Simulation summary

* CsScS2 [P63/mmc], at 6 GPa: GGA-PBEsol static relative permittivity 13.3
* Li2MgSiSe3S [P1]: PET-OMAD-S (machine-learned potential) (remark: without LO-TO splitting) highest optical phonon frequency at Γ 481 cm-1
* Mg₄NiRh [Cmmm], -3% biaxial strain in the (010) plane: HISS volume per atom 16.1 Å³/atom
* MoWGe4 [Cmmm]: WC volume per atom 15.0 Å³/atom